Calculated properties

* Mg3BiSb5 [I212121]: r2SCAN+rVV10 formation energy -0.2 eV/atom
* Ta2WB2 [P4/mbm]: r²SCAN formation energy -0.7 eV/atom
* Sc₇Y₆Te₁₄ [#148]: r²SCAN formation energy -1.4 eV/atom
* CoFe₂As₂P₄ [#61]: r²SCAN formation energy -0.4 eV/atom
* AlNaF₄ [#63]: r²SCAN formation energy -3.6 eV/atom
* ordered Hg₀.₃₇₅Cd₀.₃₇₅Zn₀.₂₅S [#160]: r2SCAN+rVV10 formation energy -0.6 eV/atom
* Rh₂CuAgO₄ [#166]: r2SCAN+U formation energy -0.8 eV/atom
* Y2CS [R-3m]: HSE06 formation energy -1.5 eV/atom
* CrKr₂F₁₀ [#166]: r2SCAN+rVV10 formation energy -1.2 eV/atom
* ordered CsHg₀.₇₅Zn₀.₂₅GaTe₃ [#15]: r²SCAN formation energy -0.7 eV/atom
* HfSiTe [#129]: r²SCAN formation energy -0.8 eV/atom
* InLaO₃ [#185]: HSE06 formation energy -2.6 eV/atom